[r2SCAN+rVV10 shifted to the HSE06 gap] C11H14Cl2O (P2_1): refractive index n along [010] at λ = 589 nm = 1.65, real part of the refractive index at 589 nm with the electric field 5° off the a axis = 1.67, refractive index at 589 nm approximately along c* = 1.78
[r2SCAN shifted to the HSE06 gap] Li2Cu2TiS4 (I-42m): ordinary-ray index of refraction at a wavelength of 589 nm = 2.62, n_c(589 nm) = 2.35
[r2SCAN+U shifted to the HSE06 gap] K3UNb2O9 (P-3m1): ordinary-ray index of refraction at a wavelength of 589 nm = 2.22, n_c(589 nm) = 2.21
[r2SCAN shifted to the HSE06 gap] NaHg2IO6 (R-3): ordinary-ray index of refraction at a wavelength of 589 nm = 2.22, n_c(589 nm) = 2.07